Simulation summary

(Ge, Sn) co-doped monoclinic ZrO2 (P21/c) with 6.25% Ge and 6.25% Sn on the cation sites, σ = 0, single SQS configuration, Zr28Ge2Sn2O64 by r2SCAN+rVV10 -> monoclinic angle 98.4 degrees, volume per cation site 34.92 Å³
Ge-Ge bond cleavage by F⁻ in the germanium cluster model Ge(GeH3)(OH)2-GeH3 in water, 1 M etchant, 4 more waters treated explicitly, associative channel by ωB97M-V/SMD//B3LYP-D4 (remark: this method missed its lab check; ωB97M-V's barriers for Ge and SiGe are far above those from measured etch rates) -> gas-phase electronic part of the Gibbs energy barrier at 25 °C -47.1 kJ/mol, continuum solvation part of the Gibbs energy barrier at 25 °C 107.4 kJ/mol, zero-point part of the Gibbs energy barrier at 25 °C -5.8 kJ/mol, thermal enthalpy part of the Gibbs energy barrier at 25 °C -1.8 kJ/mol, entropic (-TΔS) part of the Gibbs energy barrier at 25 °C 57.6 kJ/mol
amorphous GaZnO_x (Ga/Zn = 2/1), Ga atom (bonded to 4 O; 3.12 Å from the defect) at an O vacancy with one H 2.3 Å away (charge -1; as H on metal; the missing O was bonded to 2 Ga and 1 Zn; the metals nearest to the vacant site are Zn at 1.2 Å, Ga at 1.7 Å, Ga at 2.5 Å, Ga at 3.0 Å and Ga at 3.1 Å) by r²SCAN (remark: not checked against measurements; a learned potential made the glass; metals trap two of the electrons; without the cell's charged background, about 0.2 eV higher per unit of positive charge; with the core hole its sign may differ) -> initial-state Ga 1s binding-energy shift (relative to its element's mean in the defect-free film) 0.23 eV, initial-state Ga 1s binding-energy shift (relative to the same atom without the defect) 0.03 eV
low-cristobalite SiO2(101) carrying 4.9 single (Q³) SiOH groups per 100 Å², reaction O-H* + Si3H8 → O-SiH2(SiH3)* + SiH4 (first ligand exchange), 1.63 nm² supercell by transition-state theory on RPBE//r2SCAN+rVV10 (remark: r2SCAN+rVV10 missed its lab check on barriers) -> log10 of the rate of crossing the barrier in s⁻¹ (from the gas at 1 Torr, per free site, 100 °C) -26.8, log10 of the rate of crossing the barrier in s⁻¹ (from the gas at 1 Torr, per free site, 200 °C) -21.1, log10 of the rate of crossing the barrier in s⁻¹ (from the gas at 1 Torr, per free site, 300 °C) -17.3, log10 of the rate of crossing the barrier in s⁻¹ (from the gas at 1 Torr, per free site, 400 °C) -14.6